First-principles data

With r2SCAN meta-GGA, we obtain for Mo3B [Cmcm] an rms group velocity of electrons at the Fermi energy of 3.89 10⁵ m/s, a plasma frequency for light polarized along a of 3.84 eV, a b-axis plasma frequency of 4.19 eV and an ω_p,c of 4.87 eV. With r2SCAN meta-GGA, we obtain for Al3Ir4Ta [P4/mmm] an rms group velocity of electrons at the Fermi energy of 4.56 10⁵ m/s, a plasma frequency for light polarized along a of 5.84 eV, a b-axis plasma frequency of 5.84 eV and an ω_p,c of 1.29 eV. With r2SCAN meta-GGA, we obtain for Zr4C3N [R-3m] an rms group velocity of electrons at the Fermi energy of 8.47 10⁵ m/s, a plasma frequency for light polarized along a of 4.88 eV, a b-axis plasma frequency of 4.88 eV and an ω_p,c of 3.24 eV. Calculations on Mg2Cu3Si [P63/mmc] with r2SCAN meta-GGA yield an rms group velocity of electrons at the Fermi energy of 8.48 10⁵ m/s, a plasma frequency for light polarized along a of 4.58 eV, a b-axis plasma frequency of 4.58 eV and an ω_p,c of 6.57 eV. With r2SCAN meta-GGA, we obtain for PtK2As [Cmcm] an rms group velocity of electrons at the Fermi energy of 4.03 10⁵ m/s, a plasma frequency for light polarized along a of 0.49 eV, a b-axis plasma frequency of 0.89 eV and an ω_p,c of 3.55 eV. Calculations on Sr2CaPd [Pnma] with r2SCAN meta-GGA yield an rms group velocity of electrons at the Fermi energy of 3.47 10⁵ m/s, a plasma frequency for light polarized along a of 2.39 eV, a b-axis plasma frequency of 1.81 eV and an ω_p,c of 2.57 eV. Calculations on BeCaP [P63/mmc] with r2SCAN meta-GGA yield an rms group velocity of electrons at the Fermi energy of 5.55 10⁵ m/s, a plasma frequency for light polarized along a of 4.36 eV, a b-axis plasma frequency of 4.36 eV and an ω_p,c of 3.97 eV. With r2SCAN meta-GGA, we obtain for Ba4OF3 [R-3m] an rms group velocity of electrons at the Fermi energy of 3.79 10⁵ m/s, a plasma frequency for light polarized along a of 3.04 eV, a b-axis plasma frequency of 3.04 eV and an ω_p,c of 1.54 eV.